Simulation summary

[PBE] hexagonal NbTa2CN2 [#187]: cell volume per atom = 11.1 Å³ per atom
[PET-OMat-S (machine-learned potential)] tetragonal Ga2AlPN2 [#119]: cell volume per atom = 13.9 Å³ per atom